When monoclinic Cs₂Na₃AgF₆ (space group C2) is calculated with DFT-r2SCAN, the mean Ag-site bond distance (CN = 5) is 2.378 Å.